Computed values

Within ωB97M-V//ωB97X-D3(BJ), the gas-phase dissociation Nb(tBu)F4⁻ → Nb(tBu)F3⁻ + F (remark: not checked against measurements; a ground state's spin is unsure) is found to have an E_diss at 0 K of 6.03 eV.
Within LAK on r2SCAN geometries, an O vacancy holding one H (charge 0; as H on metal; the missing O was bonded to 3 Ga; nearest metals Ga at 1.6 Å, Ga at 1.8 Å, Ga at 2.3 Å, Ga at 3.3 Å and Ga at 3.7 Å) in non-crystalline Ga2O3 (remark: not checked against measurements; a learned potential made the glass; this form is never the stable one in HSE06) is found to have a standard deviation of the full EPR spectrum due to In, Ga and H hyperfine splittings of 118.5 mT, a root-mean-square width of the entire electron spin resonance spectrum arising from indium, gallium and hydrogen hyperfine interactions (neglecting the nucleus that broadens it most) of 8.3 mT and an effective fraction of the ~180-atom cell over which the spin is delocalised (participation ratio) of 0.028.
Within HSE06 on r2SCAN geometries, an O atom (bonded to 3 Ga and 1 Zn; 3.90 Å from the defect) at interstitial H (charge +1; as a hydroxyl; nearest metals Ga at 2.4 Å, Ga at 2.5 Å, Ga at 2.7 Å, Ga at 3.1 Å and Ga at 3.4 Å) in non-crystalline Ga-Zn oxide of metal composition Ga:Zn = 5:1 (remark: such values missed their lab check; a learned potential made the glass; includes a lasting rearrangement of the glass) is found to have a ¹⁷O quadrupole coupling constant (C_Q) of 3.78 MHz.
Within LDA, the AbC AcB-stacked antiparallel heterobilayer of CdI2-type ZnBr2 (top) and SnSe2 (bottom) (registry given bottom first, anions in caps, strained to a shared lattice constant a) (remark: not checked against measurements) is found to have a vertical separation between the closest atomic planes of neighboring layers of 3.057 angstrom, a change in electrostatic potential from the bottom vacuum to the top vacuum of 160.6 mV, an interlayer shear mode of rigid layers of 15.1 cm-1 and a layer-breathing phonon frequency with the layers treated as rigid of 28.4 cm-1.
Within LAK, substitutional Ti at the Zr site in an amorphous ZrO2 stack between TiN(001) electrodes with 5.2 extra O/nm² (2.3 Å from the terminating plane of the electrode at interface 1, local bonding 1 N + 6 O, density per area 8.6×10¹³ cm⁻²) (remark: one site in one model; includes a wider rearrangement of the stack; not checked against measurements) is found to have a formation energy (EF = electrode Fermi level, μ_Ti and μ_Zr from hcp Ti and hcp Zr) of 1.06 eV.
A Zr atom (bonded to 6 O at 2.04 to 2.26 Å; 2.3 Å from the defect's centre; 4.0 Å into the orthorhombic Hf0.5Zr0.5O2 from the interface) at an O vacancy (charge +2; 4.5 Å into the orthorhombic Hf0.5Zr0.5O2 from the interface) in a stack of (100)-oriented orthorhombic Hf0.5Zr0.5O2 on amorphous SiO2 was studied in r2SCAN ΔSCF on HSE06 geometries (remark: atoms' shifts narrowly missed their lab check; one small model of the interface; the alloy is an ordered stand-in), where its defect-induced shift in the Zr 3d binding energy of the same atom equals 0.36 eV.
a shorted capacitor of wurtzite Al0.67Sc0.33N (0001) on Al(111) and under Ru(0001) (8 cation planes thick, ordered alloy with zigzag chains of the rarer cation, fcc Al and hcp Ru strained to fit the film, abrupt single-domain model, polarized away from the top interface, at the interface that the polarization points away from) was studied in r2SCAN+rVV10 (remark: not checked against measurements), where its areal density of Al(film)–Ru(electrode) contacts equals 13.3 per nm², its shortest contact distance between film Al and electrode Ru atoms equals 2.69 angstrom and its average Al–Ru contact length (Al in the film, Ru in the electrode) equals 2.91 angstrom.
SiH(NMe2)3 adsorbed on hydroxylated rutile SnO2(110), with 4.7 terminal OH and 4.7 bridging OH per nm² (coverage 0.78 per nm², intact) was studied in r2SCAN+rVV10 (remark: at best metastable, as a reacted form is lower in r2SCAN+rVV10), where its distortion energy of the surface on adsorption equals 0.21 eV, its adsorbate contribution to the deformation energy equals 0.22 eV, its interaction energy between the deformed adsorbate and the deformed surface equals -1.23 eV and its non-local van der Waals contribution to the adsorption energy equals -0.57 eV.
The reaction Cd(acac)* + F* → Cd vacancy + CdF(acac)(g) at a top Cd atom (originally bonded to 7 F) on CdF2(111) (1.50 nm² cell) was studied in rev-vdW-DF2//r2SCAN+rVV10 (remark: not checked against measurements), where its desorption energy of the volatile etch product equals 3.37 eV.
HF-mediated Hf–O bond scission in the HfO2 model cluster Hf(OH)3-OHf(OH)3 in water (4 additional explicit H₂O, etchant at 1 mol L⁻¹, path starting with binding of the new group at the metal center) was studied in ωB97M-V/C-PCM//B3LYP-D4 (remark: this method missed its lab check; includes the metal's uptake of water; the metal may hold too few waters; forms with a further bridge, which can be much lower, were left out), where its ΔG of the product complex vs. separated reactants (25 °C) equals -190.8 kJ mol⁻¹.
Within r2SCAN molecular dynamics, the recoil ejection of Al from the surface of unterminated amorphous Al2O3 (Al recoil perpendicular to and away from the surface, site 1.23 Å below the outermost atom, 4 Al–O surface bonds, cell area 1.11 nm², 0 K) (remark: not checked against measurements; a learned potential made the glass) is found to have an est. post-escape outward K.E. of Al (recoil energy 21.75 eV) of 3.43 eV.
Within RPBE on r2SCAN+rVV10 geometries, a shorted capacitor of wurtzite ZnO (0001) between N-ended HfN(111) electrodes (8 cation planes thick, rock-salt HfN strained to fit the film, abrupt single-domain model) (remark: the same calculation in r2SCAN+rVV10 missed its lab check; an electrode reconstructed; sensitive to the k-mesh; carriers spilled into the film in r2SCAN+rVV10, so barriers and fields reflect a pinned band edge, not the interface; includes any change in the interface's bonding) is found to have a change in electron Schottky barrier height on polarization reversal (P away from minus toward the electrode) of -0.87 eV.
thermal ALD of CuAl2 on Al/Cu-terminated θ-CuAl2(101) from Cu(hfac)2, then AlI3, then H2 (doses: 10 Pa for 2 s then 100 Pa for 10 s then 100 Pa for 10 s, with 5 s purges, hfac: hexafluoroacetylacetonate) was studied in a mean-field microkinetic model on r2SCAN+rVV10//rev-vdW-DF2 (worse than guessing on published processes) (remark: this model missed its lab check; the precursor already loosens a ligand as it lands; the model has no sink for the precursor's carbon, so any that stays limits growth; saturation is unsure, as dense layers rebuild the surface; no growth of CuAl2, with solid AlF3 favoured; that may be false, as this functional puts deposition too far uphill), where its net growth per cycle (GPC) of Al at 100 °C equals 0.00 atoms/nm² and its net growth per cycle (GPC) of Cu at 100 °C equals 0.00 atoms/nm².
the aqueous cleavage of the Si-C bond of Si(OH)-CH2 at a corner of the cage Si4(CH2)6, whose other corners bear H (a cluster model of SiC) by acid hydrolysis with H3O⁺ (dissociative mechanism, 3 additional explicit waters, etchant concentration 1 mol/L) was studied in LC-ωPBE-D3(BJ)/SMD//B3LYP-D4 (remark: this method missed its lab check; probably too high, as the hydronium must stay beside the bond), where its G_rel of the reactant complex (RC) at 25 °C, with the infinitely separated reactants set to zero equals 28.3 kJ mol⁻¹, its Gibbs energy of the first transition state relative to the separated reactants (Si-C breaks and 3 H transfers, 25 °C) equals 160.0 kJ/mol, its G_rel of the intermediate (bond cleaved without replacement, T = 25 °C, isolated reactants as zero) equals 79.2 kJ mol⁻¹ and its ΔG of the product complex vs. separated reactants (25 °C) equals -32.4 kJ mol⁻¹.
Within r2SCAN-D4//ωB97X-D3(BJ), the reaction of SiF4 with HN(CH3)2 to form SiF3N(CH3)2 and HF in the gas phase (remark: the same calculation in ωB97M-V missed its lab check on activation energies) is found to have an activation enthalpy at 298 K relative to the separated reactants on the singlet surface of 73.5 kJ mol⁻¹.
interstitial Ni in amorphous ZrSiO4 (+2 charge state, average over supercells) was studied in HSE06 on r2SCAN geometries (remark: not checked against measurements; a learned potential made the glass), where its overall barrier to travel 10 Å from the most stable position equals 1.98 eV.
Within DLPNO-CCSD(T)/CBS//B3LYP-D4 plus ωB97M-V/SMD solvation, aqueous etching of the Si-C bond of SiF3-CH2SiH3, a cluster model of SiC or SiCO, by a pair of HF molecules (associative mechanism, 3 additional explicit waters, preformed etchant complex at 1 mol/L) (remark: this method missed its lab check) is found to have a G_rel of the reactant complex (RC) at 25 °C, with the infinitely separated reactants set to zero of 32.5 kJ mol⁻¹, a free energy of TS1 (Si–F formation with H transfer) relative to the isolated reactants at 25 °C of 53.3 kJ mol⁻¹, a Gibbs free energy change for forming the intermediate adduct from the separated reactants at 25 °C of 38.9 kJ mol⁻¹, a ΔG of TS2 relative to the separated reactants (Si–F formation, Si–C cleavage and H transfer, 25 °C) of 153.0 kJ mol⁻¹ and a ΔG of the product complex vs. separated reactants (25 °C) of -81.8 kJ mol⁻¹.
Within r2SCAN+rVV10 on rescaled r2SCAN geometries, the V_C–N complex in Ta2AlC (P63/mmc) (N neighboring 6 Ta, incl. C vacancy formation, μ_N from N2(g), μ_C from pure C) (remark: not checked against measurements) is found to have a solution energy E_sol excluding zero-point energy of -0.54 eV and a dissolution energy with r2SCAN zero-point correction of -0.51 eV.
Within HSE06-D3(BJ) on r2SCAN+rVV10 geometries, one HF molecule on suspended monolayer h-BN containing a four-atom pore of one N and its three neighbours, edged by 6 atoms each terminated with one H (noncovalently adsorbed) is found to have a theoretical occupied–unoccupied gap at the Brillouin-zone centre (74-atom periodic sheet) of 5.61 eV.
a regular Si–N bond in the interfacial region of Si3N4 on Si(001) (1.8 Å into the amorphous Si3N4 from interface 1, total charge 0, reaction: among the atoms of Si-N + H2O, a step that breaks Si-N and O-H and forms Si-O and N-H) was studied in HSE06 (remark: one path at one site in one model; a more direct path may be much lower; more than one step, with one saddle converged; not checked against measurements), where its relative energy of the transition state (zero: separated neutral site and H2O gas molecule) equals 1.73 eV.
Within r2SCAN on HSE06 geometries, the point defect As_In in cubic InP (F-43m) (charge +1, spin 1/2, about Td symmetry, nucleus: In with 4 P at 2.56 to 2.57 Å, 6.5 Å from the atom with the most spin, mean of 12 alike) (remark: the isotropic part lacks core polarization; in a test radical the isotropic part was over 25% off the all-electron value) is found to have a ¹¹⁵In isotropic hyperfine constant of 16.8 MHz and an axial hyperfine parameter b for indium-115 (with A∥ = a + 2b) of 1.05 MHz.
Within HSE06 on r2SCAN geometries, β-Ga2O3:As (C2/m) with [As] = 3.2×10²¹ cm⁻³ (8.33% of the Ga sites) (periodically repeated neutral dopants, site with 6 O neighbors and point symmetry m, r2SCAN lattice constants of the pristine host, no SOC) (remark: not checked against measurements) is found to have a theoretical mean position of the As s gap level above E_VBM of 2.08 eV, a theoretical bottom of the As s level in the gap, above the valence band edge of 1.86 eV, a theoretical upper limit of the As s impurity level in the bandgap, referenced to the VBM of 2.22 eV, a f_occ of the As s in-gap level of 100 % and a fraction of the As s level in the band gap residing on As of 31 %.
Te-site-doped CdTe (F-43m) with 9.0×10²⁰ Br atoms per cm³ (6.25% of that sublattice) (periodic impurity array (q = 0), undoped r2SCAN+rVV10 latt. params., w/o SOC) was studied in HSE06 on r2SCAN geometries (remark: this method missed its lab check; the sampled k-points may miss some valleys), where its conduction-electron optical mass m_opt equals 0.365 m0 and its intraband plasma frequency equals 1.85 eV.
Within HISS, Sc on Hf's site in HfO2 (Pca21) (net spin 2 μB at charge +1 and 1 μB at charge 0) (remark: the same atoms are lower as another defect; the host itself traps this carrier about as well; this method missed its lab check) is found to have a (0/+) level relative to the valence band maximum of 1.04 eV and a (0/+) level's depth below the conduction band minimum of 5.93 eV.